* an O vacancy near the interface of HfO2/SiO2 on Si0.75Ge0.25(001) strained to Si, 0.9 Å into the amorphous SiO2 from interface 1, the upper (001) face of Si0.75Ge0.25 against SiO2, at a site bonded to 2 Si, Fermi level at the VBM of Si0.75Ge0.25, against O2 molecules: HISS (remark: one site in one model; not checked against measurements) E_f (q = 0) 5.66 eV
* Rh–(cyclic C(CH2)CHCHCHCH) fragment on the Rh(100) surface: optB88-vdW//rev-vdW-DF2 (remark: the same calculation in rev-vdW-DF2 missed its lab check; an adsorbate's ring lies on the surface, and has nearly left its metal) E_form (ref. Rh(s), CH4(g), H2(g)) 4.71 eV
* interstitially incorporated C close to where the SiO2 film meets the 4H-SiC(11-20) substrate, 0.7 Å into the amorphous SiO2 from interface 2, bonded to 1 C + 1 O at charge +2, bonded to 1 C + 1 O + 1 Si at charge -2, Fermi level at the VBM of 4H-SiC, against graphite: HSE06 (remark: one site in one model; not checked against measurements) E_f (q = +2) -0.58 eV, E_f (q = +1) 1.14 eV, E_f (q = 0) 1.48 eV, E_f (q = -1) 4.59 eV, E_f (q = -2) 8.71 eV
* O-vacancy defect near the interface between SiO2 and Ge(001), 4.0 Å into the amorphous SiO2 from interface 2, at a site bonded to 2 Si, Fermi level at the VBM of Ge, against O2 molecules: HSE06 (remark: one site in one model; not checked against measurements) E_f (q = 0) 5.26 eV
* atomic H adsorbed on Ir(111) precovered with 3.9 CO per nm², 1.03 nm² cell: RPBE//rev-vdW-DF2 (remark: the same calculation in rev-vdW-DF2 missed its lab check on clean surfaces) reaction energy of formation from gaseous H2 -0.21 eV, ΔE_ads relative to the clean surface (positive = weaker adsorption) 0.16 eV
* V_Si near the interface of a pseudomorphic Ge film on Si(001), 7.5 Å into the Si from interface 1, at a site bonded to 4 Si, Fermi level at the VBM of Ge, against Si: HISS (remark: one site in one model; not checked against measurements) E_f (q = 0) 4.85 eV, E_f (q = -1) 4.72 eV, E_f (q = -2) 4.90 eV
* O interstitial near the amorphous HfO2/amorphous InGaZnO4 interface, 0.7 Å into the amorphous InGaZnO4 from interface 1, bonded to 1 In + 1 O at charge +1, bonded to 1 Ga + 1 In + 1 Zn at charge -2, Fermi level at the VBM of amorphous InGaZnO4, against O2 molecules: HISS (remark: one site in one model; not checked against measurements) E_f (q = +1) -1.14 eV, E_f (q = 0) 0.86 eV
* CH2CHCH2 adsorbed on Ni-terminated δ-Ni2Si(100) (axes b < a < c) precovered with 13.4 Si per nm², 1.05 nm² cell: RPBE//rev-vdW-DF2 (remark: the same calculation in rev-vdW-DF2 missed its lab check on clean surfaces) formation energy ΔE_f with respect to gaseous CH4 and H2 2.71 eV, ΔE_ads relative to the clean surface (positive = weaker adsorption) -0.22 eV
* interstitial H near the interface of amorphous La2O3 on amorphous SiO2, 2.8 Å into the amorphous La2O3 from interface 1, bonded to 1 La + 1 O at charge +1, bonded to 4 La at charge -1, Fermi level at the VBM of amorphous La2O3, against H2 molecules: r2SCAN (remark: one site in one model; not checked against measurements) E_f (q = +1) -2.36 eV
* Hf(cyclo[CCHCHCHCH])(NH) adsorbed on Hf/N-terminated HfN(100): r2SCAN+rVV10//rev-vdW-DF2 (remark: the same calculation in rev-vdW-DF2 missed its lab check) formation energy taking Hf(s), CH4(g), NH3(g) and H2(g) as the reference states 3.58 eV
* CCHCCC on Al/Ru-terminated RuAl(110): RPBE//rev-vdW-DF2 (remark: the same calculation in rev-vdW-DF2 missed its lab check) formation energy ΔE_f with respect to gaseous CH4 and H2 8.49 eV
* N vacancy in the vicinity of the a-Si3N4/a-Al2O3 interface, a-Si3N4, 3.1 Å from interface 2, 3-Si-bonded site, E_F at a-Si3N4 VBM, chemical potential from the N2 molecule: r2SCAN (remark: one site in one model; the carrier is trapped on other atoms nearby; not checked against measurements) E_f (q = +2) 2.31 eV
* vacant arsenic site near the boundary between the HfO2 overlayer and indium-terminated InAs(001), 8.1 Å into the InAs from interface 1, the upper cation-terminated (001) face of InAs against HfO2, at a site bonded to 4 In, Fermi level at the VBM of InAs, against grey As: HISS (remark: one site in one model; not checked against measurements) E_f (q = +3) 1.91 eV, E_f (q = +2) 2.41 eV, E_f (q = +1) 2.42 eV, E_f (q = 0) 3.42 eV, E_f (q = -1) 4.21 eV, E_f (q = -2) 5.64 eV
* N on O's site near the interface of amorphous SiO2 on amorphous InGaZnO4, 6.5 Å into the amorphous InGaZnO4 from interface 1, at a site bonded to 1 Ga + 1 In + 1 Zn, Fermi level at the VBM of amorphous InGaZnO4, against N2 molecules and O2 molecules: HISS (remark: one site in one model; not checked against measurements) E_f (q = +2) -0.71 eV, E_f (q = 0) 4.75 eV, E_f (q = -1) 7.20 eV
* N vacancy close to the GaN(0001)/HfO2 interface, 4.1 Å into the GaN from interface 1, the Ga face, (0001), of GaN against HfO2, at a site bonded to 4 Ga, Fermi level at the VBM of GaN, against N2 molecules: HISS (remark: one site in one model; not checked against measurements) E_f (q = +3) -0.91 eV, E_f (q = +2) 0.13 eV, E_f (q = +1) 1.05 eV, E_f (q = 0) 4.62 eV, E_f (q = -1) 8.16 eV
* V_Ge near the interface of SiO2 on a strain-relaxed Si0.25Ge0.75(001) substrate, interface 2, 9.0 Å into the Si0.25Ge0.75, site coordinated by 3 Ge and 1 Si, Fermi level at the valence-band maximum of Si0.25Ge0.75, relative to Ge: HSE06 (remark: one site in one model; not checked against measurements) E_f (q = -4) 6.17 eV
* CH adsorbed on Si-terminated IrSi(011) (axes b < a < c) precovered with 7.6 Si per nm², 1.57 nm² cell: r2SCAN+rVV10//rev-vdW-DF2 (remark: the same calculation in rev-vdW-DF2 missed its lab check on clean surfaces) formation energy ΔE_f with respect to gaseous CH4 and H2 -0.26 eV, ΔE_ads relative to the clean surface (positive = weaker adsorption) -2.18 eV
* HCO adsorbed on Ru(0001) with a precoverage of 5.9 CH3 nm⁻², 1.02 nm² surface supercell: RPBE//rev-vdW-DF2 (remark: the same calculation in rev-vdW-DF2 missed its lab check on clean surfaces; an adsorbed state may be short-lived) formation energy relative to CH4(g), H2O(g) and H2(g) 1.85 eV, ΔE_ads relative to the clean surface (positive = weaker adsorption) -0.03 eV
* HCO on Si/Ti-terminated Ti5Si3(0001): RPBE//rev-vdW-DF2 (remark: the same calculation in rev-vdW-DF2 missed its lab check; the program warned about an electronic state) formation energy relative to CH4(g), H2O(g) and H2(g) 0.33 eV
* atomic H adsorbed on Si-terminated Mo3Si(110) precovered with 11.8 Si per nm², 1.35 nm² cell: r2SCAN+rVV10//rev-vdW-DF2 (remark: the same calculation in rev-vdW-DF2 missed its lab check on clean surfaces; the surface itself rearranges) reaction energy of formation from gaseous H2 -0.42 eV, ΔE_ads relative to the clean surface (positive = weaker adsorption) -0.28 eV
* O interstitial in amorphous Ga-Zn-O (Ga:Zn = 1:1), at a site where it rests at charge 0 as a peroxide ion, with O bonded to Zn at 1.96 Å, Zn at 2.07 Å, and O bonded to Zn at 2.03 Å, Zn at 2.16 Å, Zn at 2.19 Å, Zn at 2.42 Å, Fermi level at the conduction band minimum, against ½O2: r2SCAN (remark: a learned potential made the glass; not checked against measurements, and a related check on crystals missed; a single hole may be bound too weakly; one site in one model; may include the glass's own relaxation; a lower form of another sort isn't counted) E_f (q = -1) -0.60 eV
* O_i close to the Si(001)–HfO2 boundary, 0.9 Å into the Si from interface 2, the lower (001) face of Si against HfO2, bonded to 2 Si at charge 0, bonded to 2 Si at charge -2, Fermi level at the VBM of Si, against O2 molecules: HISS (remark: one site in one model; not checked against measurements) E_f (q = 0) -3.84 eV
* Si-terminated HfSi(210) slab with C2H5 adsorbed (bulk axes b < c < a): optB88-vdW//rev-vdW-DF2 (remark: the same calculation in rev-vdW-DF2 missed its lab check) formation energy ΔE_f with respect to gaseous CH4 and H2 1.12 eV
* interstitial N near the interface of amorphous Al2O3 on amorphous InGa3Zn2O8, 0.7 Å into the amorphous InGa3Zn2O8 from interface 2, bonded to 1 In + 2 O at charge +3, bonded to 1 Ga + 1 O + 2 Zn at charge -1, Fermi level at the VBM of amorphous InGa3Zn2O8, against N2 molecules: HISS (remark: one site in one model; includes a wider rearrangement of the stack; not checked against measurements) E_f (q = +2) -2.61 eV, E_f (q = +1) 0.06 eV
* substitutional Mo on the Si site near the interface of amorphous SiO2 on monolayer MoS2, 3.1 Å into the amorphous SiO2 from interface 2, at a site bonded to 4 O, Fermi level at the VBM of monolayer MoS2, against bcc Mo and Si: r2SCAN+rVV10 (remark: one site in one model; includes a wider rearrangement of the stack; the defect moves or rebonds away from this site; not converged with the cell's size; not checked against measurements) E_f (q = -1) 6.45 eV
* nitrogen substituting for oxygen in amorphous indium gallium oxide with In:Ga = 1:5, O position with first-shell Ga at 1.84, 1.91, 1.95 Å in the undefected host, E_F at the CB minimum, (1/2)N2 and (1/2)O2 as energy references: HSE06 (remark: a learned potential made the glass; not checked against measurements, and a related check on crystals missed; one site in one model) E_f (q = +1) 5.84 eV, E_f (q = -1) 3.18 eV
* Hf on Si's site near the interface of orthorhombic Hf0.5Zr0.5O2(100) on amorphous SiO2, 6.0 Å into the amorphous SiO2 from interface 2, at a site bonded to 4 O, Fermi level at the VBM of orthorhombic Hf0.5Zr0.5O2, against hcp Hf and Si: HISS (remark: one site in one model; a hybrid's energy for a metal is a doubtful reference; not checked against measurements) E_f (q = 0) -0.17 eV
* O vacancy near the interface of HfO2/SiO2 on Si(001) (model 2), 3.7 Å into the amorphous HfO2 from interface 3, the second interface of SiO2 with HfO2, at a site bonded to 3 Hf, Fermi level at the VBM of Si, against O2 molecules: HSE06 (remark: one site in one model; not checked against measurements) E_f (q = +1) 4.89 eV, E_f (q = 0) 6.01 eV
* oxygen interstitial defect in amorphous In-Ga-Zn oxide of metal composition In:Ga:Zn = 2:1:1, at a site where it rests at charge 0 as a peroxide ion, with O bonded to In at 2.18 Å, Ga at 2.19 Å, In at 2.24 Å, and O bonded to In at 2.11 Å, Fermi level at the conduction band minimum, against ½O2: HISS (remark: a learned potential made the glass; not checked against measurements, and a related check on crystals missed; a single hole may be bound too weakly; one site in one model; a lower form of another sort isn't counted) E_f (q = -1) 0.53 eV
* adsorbed NiI on Al-terminated Ni2Al3(10-11): optB88-vdW//rev-vdW-DF2 (remark: the same calculation in rev-vdW-DF2 missed its lab check) E_form (ref. Ni(s), HI(g), H2(g)) -2.66 eV
* c-C(CH2CH3)(Si)CHCHCHCH on CoSi2(110) with mixed Co/Si termination: optB88-vdW//rev-vdW-DF2 (remark: the same calculation in rev-vdW-DF2 missed its lab check) formation energy relative to CH4(g), SiH4(g) and H2(g) 5.96 eV
* OH adsorbed on Mo(321) with an I precoverage of 5.4 nm⁻², 1.11 nm² surface supercell: r2SCAN+rVV10//rev-vdW-DF2 (remark: the same calculation in rev-vdW-DF2 missed its lab check on clean surfaces) formation energy ΔE_f with respect to gaseous H2O and H2 -1.26 eV, ΔE_ads relative to the clean surface (positive = weaker adsorption) 0.73 eV